{"compound": "Y₄N₂Te₃", "space_group": "C2/m, No. 12", "method": "DFT (r2SCAN)", "density [g/cm^3]": 5.57, "signed distance to the hull of all other phases (positive above) [meV/atom]": 46, "cohesive energy Ec [eV per atom]": 5.43}
{"compound": "ZnBe4Te5", "space_group": "Cmc21", "method": "DFT (r2SCAN)", "density [g/cm^3]": 5.17, "signed distance to the hull of all other phases (positive above) [meV/atom]": 13, "cohesive energy Ec [eV per atom]": 3.27}
{"compound": "MgAl₂O₄", "space_group": "R3m, No. 160", "method": "DFT (r2SCAN)", "density [g/cm^3]": 3.58, "signed distance to the hull of all other phases (positive above) [meV/atom]": 24, "cohesive energy Ec [eV per atom]": 6.12, "expt.": "MgAl2O4 (Fd-3m): cohesive energy = 6.101 eV per atom; MgAl2O4 (spinel, Fd-3m): density = 3.6 g/cm³ (298 K)"}
{"compound": "KNbTe₂", "space_group": "P6₃/mmc, No. 194", "method": "r2SCAN+rVV10", "density [g/cm^3]": 5.76, "signed distance to the hull of all other phases (positive above) [meV/atom]": 44, "cohesive energy Ec [eV per atom]": 3.96}
{"compound": "In2Ti6N7", "space_group": "R-3m", "method": "DFT (r2SCAN)", "density [g/cm^3]": 5.94, "signed distance to the hull of all other phases (positive above) [meV/atom]": 99, "cohesive energy Ec [eV per atom]": 5.92, "DOS at the Fermi level [per eV per atom]": 0.34}
{"compound": "BaPdSnSe₄", "space_group": "I4/mcm, No. 140", "method": "DFT (r2SCAN)", "density [g/cm^3]": 5.47, "cohesive energy Ec [eV per atom]": 3.27, "DOS at the Fermi level [per eV per atom]": 0.586}
{"compound": "Sr₃Mg₄Si₄", "space_group": "I4/mmm, No. 139", "method": "DFT (r2SCAN)", "density [g/cm^3]": 2.93, "signed distance to the hull of all other phases (positive above) [meV/atom]": 6, "cohesive energy Ec [eV per atom]": 3.24, "DOS at the Fermi level [per eV per atom]": 0.07}
{"compound": "CuMg₁₅Ni₁₆O₃₂", "space_group": "I4/mmm, No. 139", "method": "r2SCAN+U", "density [g/cm^3]": 5.31, "signed distance to the hull of all other phases (positive above) [meV/atom]": 11}
{"compound": "Zr₃Ni₃As₄", "space_group": "I4̄3d, No. 220", "method": "r2SCAN+rVV10", "density [g/cm^3]": 7.81, "signed distance to the hull of all other phases (positive above) [meV/atom]": 10, "cohesive energy Ec [eV per atom]": 5.46}
{"compound": "MgZnSnO₄", "space_group": "I4̄2d, No. 122", "method": "DFT (r2SCAN)", "density [g/cm^3]": 5.64, "signed distance to the hull of all other phases (positive above) [meV/atom]": -14, "cohesive energy Ec [eV per atom]": 4.68}
{"compound": "FeB2", "space_group": "Pnma", "method": "DFT (r2SCAN)", "density [g/cm^3]": 6.06, "cohesive energy Ec [eV per atom]": 5.82}
{"compound": "CaMgS₂", "space_group": "Pmma, No. 51", "method": "DFT (r2SCAN)", "density [g/cm^3]": 2.63, "signed distance to the hull of all other phases (positive above) [meV/atom]": 32, "cohesive energy Ec [eV per atom]": 4.46}
{"compound": "Nb₁₁WB₁₂O", "space_group": "Pm, No. 6", "system": "NM calculation", "method": "DFT (r2SCAN)", "density [g/cm^3]": 7.98, "cohesive energy Ec [eV per atom]": 6.98, "DOS at the Fermi level [per eV per atom]": 0.29}
{"compound": "MnTi₃O₈", "space_group": "P2/m, No. 10", "method": "r2SCAN+U", "density [g/cm^3]": 4.45, "signed distance to the hull of all other phases (positive above) [meV/atom]": 11}
{"compound": "Sc₃GeS₂", "space_group": "P6₃22, No. 182", "method": "DFT-PBEsol", "density [g/cm^3]": 4.08, "signed distance to the hull of all other phases (positive above) [meV/atom]": 51, "DOS at the Fermi level [per eV per atom]": 0.42}
{"compound": "CaHf₇S₁₂", "space_group": "C2, No. 5", "method": "DFT (r2SCAN)", "density [g/cm^3]": 6.79, "signed distance to the hull of all other phases (positive above) [meV/atom]": 48, "cohesive energy Ec [eV per atom]": 5.90, "DOS at the Fermi level [per eV per atom]": 0.35}
{"compound": "BaFe8Sc15S32", "space_group": "R-3m", "method": "DFT (r2SCAN)", "density [g/cm^3]": 3.21, "cohesive energy Ec [eV per atom]": 5.13, "DOS at the Fermi level [per eV per atom]": 0.347}
{"compound": "byströmite (MgSb₂O₆)", "method": "DFT (r2SCAN)", "density [g/cm^3]": 5.99, "signed distance to the hull of all other phases (positive above) [meV/atom]": -139, "cohesive energy Ec [eV per atom]": 4.60, "expt.": "density = 5.7 g/cm³ (bystromite)"}
{"compound": "HgBeO2", "space_group": "P-1", "method": "r2SCAN+rVV10", "density [g/cm^3]": 7.89, "signed distance to the hull of all other phases (positive above) [meV/atom]": 99, "cohesive energy Ec [eV per atom]": 4.22}
{"compound": "Sr₂Ni₂BN₃", "space_group": "P4/mmm, No. 123", "method": "DFT (r2SCAN)", "density [g/cm^3]": 4.54, "signed distance to the hull of all other phases (positive above) [meV/atom]": 34, "cohesive energy Ec [eV per atom]": 5.00, "DOS at the Fermi level [per eV per atom]": 0.20}
{"compound": "Ba2ThTa2N6", "space_group": "I4/mmm", "method": "DFT (r2SCAN)", "density [g/cm^3]": 8.88, "cohesive energy Ec [eV per atom]": 6.53}
{"compound": "HfTa₂C₃", "space_group": "P3̄m1, No. 164", "method": "DFT (r2SCAN)", "density [g/cm^3]": 13.85, "signed distance to the hull of all other phases (positive above) [meV/atom]": -2, "cohesive energy Ec [eV per atom]": 8.37, "DOS at the Fermi level [per eV per atom]": 0.24}
{"compound": "Ca₄Bi₂O", "space_group": "Pnma, No. 62", "method": "DFT (r2SCAN)", "density [g/cm^3]": 5.32, "cohesive energy Ec [eV per atom]": 3.98}
{"compound": "Cs7Mo3O13", "space_group": "P21/m", "method": "r2SCAN+U", "density [g/cm^3]": 4.27, "signed distance to the hull of all other phases (positive above) [meV/atom]": 37}
{"compound": "Ta9Ir8Si8", "space_group": "F-43m", "system": "no spin", "method": "DFT (r2SCAN)", "density [g/cm^3]": 13.23, "cohesive energy Ec [eV per atom]": 7.29, "DOS at the Fermi level [per eV per atom]": 0.368}
{"compound": "NaLi4Mg4Zn6Al5Te20", "space_group": "I-4", "method": "DFT (r2SCAN)", "density [g/cm^3]": 4.37, "signed distance to the hull of all other phases (positive above) [meV/atom]": 21, "cohesive energy Ec [eV per atom]": 2.95}
{"compound": "Hf₅TiO₁₂", "space_group": "P1, No. 1", "method": "DFT (r2SCAN)", "density [g/cm^3]": 8.44, "signed distance to the hull of all other phases (positive above) [meV/atom]": 136, "cohesive energy Ec [eV per atom]": 7.54}
{"compound": "Ca₃TeO₆", "space_group": "P3̄1c, No. 163", "method": "DFT (r2SCAN)", "density [g/cm^3]": 3.98, "signed distance to the hull of all other phases (positive above) [meV/atom]": 26, "cohesive energy Ec [eV per atom]": 5.15}
{"compound": "Li₂B₃C₃", "space_group": "P6₃/mcm, No. 193", "method": "DFT (r2SCAN)", "density [g/cm^3]": 2.01, "signed distance to the hull of all other phases (positive above) [meV/atom]": 121, "cohesive energy Ec [eV per atom]": 5.81, "DOS at the Fermi level [per eV per atom]": 0.21}
{"compound": "Ti₃N₂", "space_group": "Immm, No. 71", "method": "DFT (r2SCAN)", "density [g/cm^3]": 5.03, "signed distance to the hull of all other phases (positive above) [meV/atom]": 4, "cohesive energy Ec [eV per atom]": 6.39, "DOS at the Fermi level [per eV per atom]": 0.46}
{"compound": "CsNaUS₃", "space_group": "Cmcm, No. 63", "method": "r2SCAN+rVV10", "density [g/cm^3]": 4.76, "signed distance to the hull of all other phases (positive above) [meV/atom]": 110, "cohesive energy Ec [eV per atom]": 4.46}
{"compound": "SiC", "space_group": "P6₃, No. 173", "method": "DFT (r2SCAN)", "density [g/cm^3]": 3.18, "signed distance to the hull of all other phases (positive above) [meV/atom]": 38, "cohesive energy Ec [eV per atom]": 6.40, "expt.": "SiC (phase not stated): density = 3.211 g/cm³ (black abrasive grain, 98.7% SiC); SiC (β (cubic), F-43m): cohesive energy = 6.34 eV per atom"}